DFT results

Within HSE06 hybrid DFT, F-43m CdSe(110) on F-43m InAs(110) is found to have a ΔE<sub>v</sub> (CdSe relative to InAs) of -0.84 eV.
Within r²SCAN+rVV10 with HSE06 band edges, the I-42d AgInS<sub>2</sub> (101)/Fm-3m RbH (110) interface is found to have a ΔE<sub>v</sub> (AgInS<sub>2</sub> relative to RbH) of -0.39 eV and a ΔE<sub>c</sub> (AgInS<sub>2</sub> relative to RbH) of -2.84 eV.
the Pm-3m SrTiO<sub>3</sub> (110)/Pnnm RuSb<sub>2</sub> (110) interface was studied in r²SCAN+rVV10 with HSE06 band edges, where its ΔE<sub>v</sub> (SrTiO<sub>3</sub> relative to RuSb<sub>2</sub>) equals -2.62 eV and its ΔE<sub>c</sub> (SrTiO<sub>3</sub> relative to RuSb<sub>2</sub>) equals 0.19 eV.
Within HSE06 hybrid DFT, the F-43m GaSb (100)/I-42d ZnSnAs<sub>2</sub> (100) interface, lattice match 3 (remark: not checked against measurements) is found to have a ΔE<sub>v</sub> (GaSb relative to ZnSnAs<sub>2</sub>) of 0.36 eV and a ΔE<sub>c</sub> (GaSb relative to ZnSnAs<sub>2</sub>) of 0.35 eV.